compound & space group & system & functional & remark & result \\
\hline
Mg6SSe5 & P3m1 & - & PET-MAD-S 1.6 (machine-learned potential) & - & G$_{VRH}$ 17.47 GPa; aggregate Young's modulus Y (VRH) 46.81 GPa; elastic stiffness c11 74.79 GPa; elastic stiffness c12 38.13 GPa; elastic stiffness c13 35.09 GPa; elastic stiffness c33 73.16 GPa \\
MoCoAl2 & P4/mmm & - & MACE-MPA-0 (machine-learned potential) & - & G$_{VRH}$ 67.76 GPa; aggregate Young's modulus Y (VRH) 179.7 GPa; elastic stiffness c11 254.6 GPa; elastic stiffness c12 133.8 GPa; elastic stiffness c13 143.5 GPa; elastic stiffness c33 202.6 GPa \\
Sb3AlB2P6 & P31m & - & PET-MAD-S 1.6 (machine-learned potential) & - & G$_{VRH}$ 30.61 GPa; aggregate Young's modulus Y (VRH) 74.28 GPa \\
Ge$_{11}$Sn & No. 156 & - & GFN1-xTB (tight binding) & - & G$_{VRH}$ 25.99 GPa; aggregate Young's modulus Y (VRH) 69.11 GPa; elastic stiffness c11 101.0 GPa; elastic stiffness c12 56.99 GPa; elastic stiffness c13 42.51 GPa; elastic stiffness c33 122.1 GPa \\
ScInAl$_{2}$N$_{4}$ & No. 123 & - & PET-OMat-S+D3(BJ) (machine-learned potential) & - & G$_{VRH}$ 147.1 GPa; aggregate Young's modulus Y (VRH) 357.4 GPa; elastic stiffness c11 432.8 GPa; elastic stiffness c12 59.71 GPa; elastic stiffness c13 136.5 GPa; elastic stiffness c33 347.6 GPa \\
MnFe$_{3}$B$_{4}$ & No. 6 & - & PET-OMat-S (machine-learned potential) & - & G$_{VRH}$ 148.8 GPa; aggregate Young's modulus Y (VRH) 369.5 GPa \\
Ga$_{4}$P$_{2}$AsSb & No. 160 & on the lattice of In4P2AsSb & GFN1-xTB (tight binding) & - & G$_{VRH}$ 11.32 GPa; aggregate Young's modulus Y (VRH) 29.82 GPa; elastic stiffness c11 40.95 GPa; elastic stiffness c12 31.60 GPa; elastic stiffness c13 8.42 GPa; elastic stiffness c33 66.19 GPa \\
Mg3ZnO4 & P4/mmm & - & PET-OMAD-S (machine-learned potential) & - & G$_{VRH}$ 113.1 GPa; aggregate Young's modulus Y (VRH) 278.2 GPa; elastic stiffness c11 336.1 GPa; elastic stiffness c12 61.60 GPa; elastic stiffness c13 114.7 GPa; elastic stiffness c33 290.9 GPa \\
HfWCSi & No. 160 & - & PET-OMAD-S (machine-learned potential) & - & G$_{VRH}$ 24.18 GPa; aggregate Young's modulus Y (VRH) 69.51 GPa; elastic stiffness c11 257.0 GPa; elastic stiffness c12 131.8 GPa; elastic stiffness c13 153.2 GPa; elastic stiffness c33 286.2 GPa \\
Hg$_{7}$S$_{4}$Se$_{3}$ & No. 160 & - & PET-OMAD-S+D3(BJ) (machine-learned potential) & - & G$_{VRH}$ 12.22 GPa; aggregate Young's modulus Y (VRH) 34.31 GPa; elastic stiffness c11 80.98 GPa; elastic stiffness c12 50.20 GPa; elastic stiffness c13 45.76 GPa; elastic stiffness c33 88.32 GPa \\
Y2MnFeO6 & P-6m2 & - & PET-OMat-S (machine-learned potential) & not the ground state & G$_{VRH}$ 69.00 GPa; aggregate Young's modulus Y (VRH) 180.4 GPa; elastic stiffness c11 230.7 GPa; elastic stiffness c12 109.1 GPa; elastic stiffness c13 123.2 GPa; elastic stiffness c33 231.2 GPa \\
TiPtS$_{2}$Se$_{2}$ & No. 10 & - & MACE-MPA-0+D3(BJ) (machine-learned potential) & - & G$_{VRH}$ 20.93 GPa; aggregate Young's modulus Y (VRH) 52.57 GPa; Poisson's ratio (Voigt–Reuss–Hill average) 0.256; speed of sound (longitudinal, polycrystalline) 3.111 km/s; polycrystalline transverse sound velocity 1.782 km/s; Debye characteristic temperature from elastic data 218.9 K \\
Pb$_{2}$CGe & No. 31 & - & PET-OMAD-S (machine-learned potential) & - & G$_{VRH}$ 23.81 GPa; aggregate Young's modulus Y (VRH) 62.56 GPa; Poisson's ratio (Voigt–Reuss–Hill average) 0.314; speed of sound (longitudinal, polycrystalline) 3.196 km/s; polycrystalline transverse sound velocity 1.664 km/s; Debye characteristic temperature from elastic data 191.9 K \\
CdZn$_{2}$STe$_{2}$ & No. 8 & - & Stillinger-Weber (force field) & - & G$_{VRH}$ 28.03 GPa; aggregate Young's modulus Y (VRH) 73.93 GPa; Poisson's ratio (Voigt–Reuss–Hill average) 0.319; speed of sound (longitudinal, polycrystalline) 4.397 km/s; polycrystalline transverse sound velocity 2.268 km/s; Debye characteristic temperature from elastic data 252.2 K \\
TaNbP$_{2}$ & No. 42 & - & PET-OMat-S (machine-learned potential) & - & G$_{VRH}$ 123.0 GPa; aggregate Young's modulus Y (VRH) 305.1 GPa; highest Gamma-point phonon wavenumber of the calculated cell 393.3 cm^-1; configurational energy (Pmm2 ordering taken as zero) 0.115 meV/atom \\
MgVO$_{2}$S & No. 123 & - & MACE-MPA-0 (machine-learned potential) & - & G$_{VRH}$ 36.04 GPa; aggregate Young's modulus Y (VRH) 95.07 GPa; elastic stiffness c11 342.6 GPa; elastic stiffness c12 98.77 GPa; elastic stiffness c13 21.92 GPa; elastic stiffness c33 68.38 GPa \\